Task: estimate the WC result for Au4 Sc1 in I4/m.
Answer: electronic density of states near the Fermi level (within about 0.2 eV) 0.285 states/eV per atom

Task: estimate the BEEF-vdW result for Cu1 Rh8 in I4/mmm.
Answer: electronic density of states near the Fermi level (within about 0.2 eV) 1.742 states/eV per atom

Task: estimate the DFT (r2SCAN) result for D022 NbAl3.
Answer: electronic density of states near the Fermi level (within about 0.2 eV) 0.139 states/eV per atom

Q: What does DFT-PBEsol give for the (10-11) surface of Mg6Pt2Ag in P-3m1 (10.8 Å film)?
A: The electronic density of states near the Fermi level (within about 0.2 eV) is 0.429 states/eV per atom.